First-principles data

[ωB97X-D3(BJ)] gaseous HSCH2CH2SH⁺, doublet, cation of: 1,2-ethanedithiol: Hirshfeld charge on each SH group = 0.37 e, Hirshfeld charge on each CH2 group = 0.13 e, Hirshfeld spin population on each SH group = 0.48, Hirshfeld spin population on each CH2 group = 0.02